{"compound": "orthorhombic Cr2IrAl2B2", "space_group": "Cmmm", "method": "DFT (r2SCAN)", "elastic stiffness constant C44 [GPa]": 166, "elastic stiffness constant C55 [GPa]": 195, "elastic stiffness constant C66 [GPa]": 170}
{"compound": "monoclinic LaS2", "method": "DFT (r2SCAN)", "elastic stiffness constant C44 [GPa]": 45.9, "elastic stiffness constant C55 [GPa]": 34.7, "elastic stiffness constant C66 [GPa]": 34.8, "elastic stiffness constant C15 [GPa]": 2.0, "elastic stiffness constant C25 [GPa]": 4.9, "elastic stiffness constant C35 [GPa]": 8.0}